DFT results

r2SCAN+rVV10 gives a vacuum-separated ZrO2 (-111) slab containing 5 cation layers and constructed from the monoclinic structure (space group P21/c) (4 O replaced by NH on each surface per 44 Å² cell) (remark: the same calculation in HSE06 missed its lab check; sensitive to the arrangement of H; the k-mesh can miss a band edge) an ionisation energy (from the bulk band edge, mean of both faces) of 5.45 eV.
r2SCAN+rVV10 predicts that a free-standing (001) film of 2 cation layers cut from monoclinic (P21/c) Hf0.5Zr0.5O2 (Hf and Zr in alternate planes, bare) (remark: the same calculation in HSE06 missed its lab check; it may have no barrier to the lower form; only metastable; the k-mesh can miss a band edge) has an ionisation energy (from the bulk band edge, face with the higher vacuum level) of 7.37 eV and an ionisation energy (from the bulk band edge, face with the lower vacuum level) of 7.28 eV.
r2SCAN+rVV10 predicts that a vacuum-separated HfO2 (101) slab containing 8 cation planes and constructed from the non-centrosymmetric orthorhombic structure (space group Pca2_1) (polar axis ∥ c, 1×2 cell (73 Å²), F⁻ added on the (+) face and O→F substitution on the (−) face, 3 each per cell) (remark: not checked against measurements; the k-mesh can miss a band edge) has an ionisation energy (polarization's positive face) of 7.87 eV, an ionisation energy (polarization's negative face) of 6.63 eV, an electron affinity (polarization's positive face) of 4.24 eV, an electron affinity (polarization's negative face) of 3.00 eV and a calculated band gap (counting any surface states) of 3.6 eV.